First-principles data

Calculations on an adlayer of acac on Rh(111) (1.01 nm² cell, acac: acetylacetonate) with rev-vdW-DF2 yield a work function of the adsorbate-covered surface at 4.0 per nm² of 3.46 eV, a mean Bader partial charge summed over each adsorbate, at 4.0 adsorbates per square nanometer of -0.57 e, a work function of the adsorbate-covered surface at 5.0 per nm² of 4.55 eV and a mean Bader partial charge summed over each adsorbate, at 5.0 adsorbates per square nanometer of -0.47 e.

Calculations on NbSi2(10-12)-Si surface carrying an atomic Br adlayer (lateral cell area: 1.53 nm²) with rev-vdW-DF2 (remark: the surface itself rearranges; at best metastable in rev-vdW-DF2; may be far too high, as forms that rebuild the surface were set aside) yield a work function of the adsorbate-covered surface at 11.1 per nm² of 5.16 eV, a mean Bader partial charge summed over each adsorbate, at 11.1 adsorbates per square nanometer of -0.52 e, a work function of the adsorbate-covered surface at 11.7 per nm² of 5.25 eV and a mean Bader partial charge summed over each adsorbate, at 11.7 adsorbates per square nanometer of -0.50 e.

With rev-vdW-DF2, we obtain for NH2 adlayer on the Si-terminated CoSi2 (111) facet (lateral cell area: 1.12 nm²) a work function of the adsorbate-covered surface at 8.1 per nm² of 2.82 eV and a mean Bader partial charge summed over each adsorbate, at 8.1 adsorbates per square nanometer of -0.70 e.

With r2SCAN+rVV10, we obtain for one Al atom on free-standing graphene with a divacancy whose 4 rim atoms are replaced by N and O in turn (where it lands, in a periodic sheet of 70 atoms) an electron work function at the surface on the atom's side of 3.96 eV.

With RPBE on rescaled r2SCAN geometries, we obtain for a free-standing 0.59 nm diameter [111] nanowire of Al [Fm-3m] (12 atoms per repeat) (remark: this method missed its lab check on elements' work functions; partly reconstructed from the ideal cut; counted from a Fermi level inside its gap) a workfunction ϕ of 4.05 eV.

Calculations on pseudomorphic Ir on Ta(100) (3 monolayers) with r2SCAN+rVV10 yield an electronic work function (EWF) of 4.59 eV, a closest film–substrate contact to Ta, first film layer of 2.67 angstrom, a mean Bader charge per first-layer atom of -0.96 e, an absolute Hirshfeld spin moment per atom of the top layer of 0.58 μ_B and a top-layer d-band centroid relative to the Fermi energy of -2.26 eV.

With PBEsol on rescaled r2SCAN geometries, we obtain for a freestanding (111) thin film (t = 0.5 nm) of TiSi2 (titanium disilicide) [Fddd] (a < b < c, 8 atomic layers thick, both surfaces Si-terminated, cut 0.28 Å above the next Si plane) (remark: this method missed its lab check on elements' work functions; partly reconstructed from the ideal cut) a workfunction ϕ of 4.74 eV.

With DFT-r2SCAN, we obtain for a freestanding (010) thin film (t = 1.17 nm) of NiSi (nickel monosilicide) [Pnma] (7 atomic layers thick, top surface covered by an ordered hydrogen overlayer at 3.5 atoms nm⁻²) (remark: this method missed its lab check on elements' work functions) a mean work function φ (upper and lower surfaces) of 4.79 eV.